First-principles data

According to r²SCAN, a neutral V_S center (site 4 of 6) in Cd3MgS3Te (Cm) (simulation box of 32 atoms) has a mean radial shift ⟨Δr⟩ of the defect's first neighbours (negative if inward) of -0.237 Å and a maximum change in position of a host atom of 0.755 Å.

At the r²SCAN level, a neutral Au vacancy (site 3 of 5) in Ca4Au5Si3 (Cm) (36-atom cell) shows a mean radial shift ⟨Δr⟩ of the defect's first neighbours (negative if inward) of -0.021 Å and a maximum change in position of a host atom of 0.281 Å.

At the r²SCAN level, a neutral V_Sc center (site 1 of 2) in AlScN2 (P2/m) (simulation box of 24 atoms) shows a mean radial shift ⟨Δr⟩ of the defect's first neighbours (negative if inward) of 0.091 Å and a maximum change in position of a host atom of 0.131 Å.

According to r²SCAN, a neutral W vacancy (14-fold site) in Nb5W4Al (P4/mmm) (40-atom cell) has a mean radial shift ⟨Δr⟩ of the defect's first neighbours (negative if inward) of -0.021 Å and a maximum change in position of a host atom of 0.065 Å.